We ran DFT-r2SCAN on Ir<sub>3</sub>V<sub>2</sub>MgSb<sub>3</sub> [Cc, No. 9] and found that its electron effective mass at 16° from the normal to the ab plane is 0.88 m0, its electron effective mass along the b axis is 1.0 m0 and its electron effective mass at 16° from the a axis is 1.4 m0.
When MgNiRuP2 (magnesium nickel ruthenium phosphide) [#119] is calculated with DFT-r2SCAN, the ε<sub>2</sub>^inter(0.5 eV) is 50, the ε<sub>2</sub>^inter(0.75 eV) is 38, the ε<sub>2</sub>^inter(1 eV) is 33, the ε<sub>2</sub>^inter(1.25 eV) is 30, the ε<sub>2</sub>^inter(1.5 eV) is 23 and the ε<sub>2</sub>^inter(2 eV) is 15.